formula; case; theory; remark; result
SiH(CH₃)₃* → SiH(CH₃)₂* + CH₃* on Mo(110) with 7.1 CH₃/nm² preadsorbed; 1.12 nm² cell; r2SCAN+rVV10//rev-vdW-DF2; "the same calculation in rev-vdW-DF2 missed its lab check on clean surfaces' barriers; the layer rearranges into a higher form than its reference, and a lower one may exist; only an estimate, as no saddle converged"; "barrier height from the adsorbed reactant to the transition state 2.08 eV; E_TS − E(gas-phase reactant) 1.69 eV; ΔE_a,app (covered − clean), with gas-phase reference states 1.62 eV"
the reaction Ir(cod)(Cp)* → Ir(cyclo[CCH2CH2CHCHCH2CH2CH])(Cp)* + H* on Ir(211) precovered with 7.7 O per nm²; 1.82 nm² cell, cod: 1,5-cyclooctadiene; optB88-vdW//rev-vdW-DF2; "the same calculation in rev-vdW-DF2 missed its lab check on clean surfaces' barriers; the barrier may be too high, as the path starts above the reactants' lowest state; the barrier may be too low, as DFT didn't follow the whole path; DFT didn't follow the whole path"; barrier height from the adsorbed reactant to the transition state 1.50 eV
SiH₄* dissociation to SiH₃* + H* on the (112) face of Si-terminated tetragonal WSi₂ carrying 4.8 CH₃ per nm²; 1.24 nm² cell; optB88-vdW//rev-vdW-DF2; "the same calculation in rev-vdW-DF2 missed its lab check on clean surfaces' barriers; the saddle is mainly another motion than the bond's breaking"; "barrier height from the adsorbed reactant to the transition state 0.81 eV; activation energy of the reverse reaction from the separately adsorbed products 0.95 eV; E_TS − E(gas-phase reactant) 0.57 eV"
RuCl₂(CO)₃* → RuCl₂(CO)₂* + CO* on Ru(0001) with 7.9 CO/nm² preadsorbed; 1.02 nm² cell; r2SCAN+rVV10//rev-vdW-DF2; the same calculation in rev-vdW-DF2 missed its lab check on clean surfaces' barriers; "barrier height from the adsorbed reactant to the transition state 0.39 eV; E_TS − E(gas-phase reactant) -2.82 eV; ΔE_a,app (covered − clean), with gas-phase reference states 2.40 eV"
reaction Al(N(CH3)2)(Me-amd)* → Al(Me-amd)* + N(CH3)2* on Al-terminated Ni2Al3(10-11); Me-amd: N,N'-dimethylacetamidinate; rev-vdW-DF2; this method missed its lab check; barrier height from the adsorbed reactant to the transition state 0.63 eV
reaction Cu(P(CH3)3)(acac)* → Cu(P(CH3)3)* + acac* on Al-terminated θ-CuAl2(001) precovered with 1.6 acac per nm²; 1.83 nm² cell, acac: acetylacetonate; optB88-vdW//rev-vdW-DF2; "the same calculation in rev-vdW-DF2 missed its lab check on clean surfaces' barriers; the surface itself rearranges; an adsorbed state may be short-lived; it may split as it lands; the layer rearranges into a higher form than its reference, and a lower one may exist; only an estimate, as no saddle converged"; barrier height from the adsorbed reactant to the transition state 0.27 eV
surface reaction SiH₂I₂(ads) → SiH₂I(ads) + I(ads) on Ni/Si-terminated NiSi(111) initially covered with PF₃ at 2.6 per nm²; 1.16 nm² cell; r2SCAN+rVV10//rev-vdW-DF2; "the same calculation in rev-vdW-DF2 missed its lab check on clean surfaces' barriers; it may split as it lands; the layer rearranges into a higher form than its reference, and a lower one may exist"; barrier height from the adsorbed reactant to the transition state 0.64 eV
the reaction HCHO* → CH2* + O* on Rh(111) precovered with 1.3 hfac per nm²; 1.57 nm² cell, hfac: hexafluoroacetylacetonate; optB88-vdW//rev-vdW-DF2; the same calculation in rev-vdW-DF2 missed its lab check on clean surfaces' barriers; "barrier height from the adsorbed reactant to the transition state 1.08 eV; activation energy of the reverse reaction from the separately adsorbed products 1.21 eV"
the reaction Si3H8* → SiH3SiH2SiH2* + H* on Si-terminated CoSi2(111) precovered with 1.3 iPr-amd per nm²; 1.49 nm² cell, iPr-amd: N,N'-diisopropylacetamidinate; optB88-vdW//rev-vdW-DF2; the same calculation in rev-vdW-DF2 missed its lab check on clean surfaces' barriers; "barrier height from the adsorbed reactant to the transition state 0.69 eV; activation energy of the reverse reaction from the separately adsorbed products 1.43 eV; E_TS − E(gas-phase reactant) 0.13 eV"
surface reaction SiH₃CH₃_ad → SiH₂CH₃_ad + H_ad on Si-terminated Mo₃Si(110) in the presence of 11.1 coadsorbed C per nm²; 1.35 nm² cell; RPBE//rev-vdW-DF2; "the surface itself rearranges; the layer rearranges into a lower form than its reference; an adsorbed state may be short-lived; it may split as it lands; the layer has a lower arrangement that the search missed; counts from the reactant's rearranged layer; may include a further rebuilding of the surface; the reactant is unbound in this method, so this means little"; barrier height from the adsorbed reactant to the transition state 0.64 eV
SiH₂I₂* dissociation to SiHI₂* + H* on the (112) face of Si-terminated tetragonal MoSi₂ carrying 2.4 (CH₃)₃CN per nm²; 1.65 nm² cell; r2SCAN+rVV10//rev-vdW-DF2; "the same calculation in rev-vdW-DF2 missed its lab check on clean surfaces' barriers; the barrier may be too low, as DFT didn't follow the whole path"; "barrier height from the adsorbed reactant to the transition state 0.60 eV; activation energy of the reverse reaction from the separately adsorbed products 1.86 eV; E_TS − E(gas-phase reactant) 0.17 eV"
bond cleavage in SiHCl₃* giving SiCl₃* + H* on Si-terminated C54-TiSi₂(111) after preadsorption of 10.3 Cl atoms nm⁻²; 1.36 nm² cell; rev-vdW-DF2; "this method missed its lab check on clean surfaces' barriers; the surface itself rearranges; the layer rearranges into a lower form than its reference; the layer has a lower arrangement that the search missed; the barrier may be too high, as the path starts above the reactants' lowest state; counts from the reactant's rearranged layer; the top may be too high, as its layer is in a higher form than the reactant's; may include a further rebuilding of the surface; a lower path, on which other bonds change too, may exist"; barrier height from the adsorbed reactant to the transition state 2.03 eV
the reaction AlH(CH3)2* → AlH(CH3)* + CH3* on Al/Ni-terminated NiAl(110) precovered with 1.2 iPr-dad per nm²; 1.64 nm² cell, iPr-dad: 1,4-diisopropyl-1,4-diazabutadiene; RPBE//rev-vdW-DF2; -; "barrier height from the adsorbed reactant to the transition state 0.85 eV; activation energy of the reverse reaction from the separately adsorbed products 0.30 eV; E_TS − E(gas-phase reactant) 0.09 eV"